Computed values

crystal; space group; case; method; result
Ba2AgWO6; C2/m, No. 12; -; r2SCAN and HSE06; static ε_r 30.6
γ-cupric molybdate; -; T = 600 K; r²SCAN; "a-axis κ_ph within one 100 nm crystallite 1.9 W/m-K; single-grain lattice thermal conductivity κ_l (b axis, 100 nm grain) 1.1 W/m-K; c-axis κ_ph within one 100 nm crystallite 1.3 W/m-K"
BaErCuS3; Cmcm; at 300 K; r²SCAN; "percentage ratio of third-order to harmonic forces under classical thermal sampling 19; percent of heat-carrying phonon scattering due to four-phonon processes 16; percentage of lattice thermal conductivity from wave-like tunnelling 5"
Ir2S3; Pbcn; at 600 K; r²SCAN; "frequency at which the normalised accumulated lattice thermal conductivity for 100 nm crystallites reaches 50% 92 cm⁻¹; frequency at which the normalised accumulated lattice thermal conductivity for 100 nm crystallites reaches 90% 149 cm⁻¹"